Simulation summary

CdZnHg2STe3 in Amm2, ε_biax = -2.4% in the (001) plane by DFT (r2SCAN) -> lowest optical phonon frequency at Γ (imaginary shown as negative) 16.51 cm⁻¹
CaZnAl in P4/nmm by PET-OMAD-S (machine-learned potential) -> lowest optical phonon frequency at Γ (imaginary shown as negative) 88.29 cm⁻¹
TiMoSi4 in F222 by r2SCAN+SOC -> heat of formation -0.47 eV per atom
LiLa2CuO2Se2 in P-4m2, constrained to the LiLa2CuO2S2 lattice by DD-PBE0 -> calculated E_g^dir 3.163 eV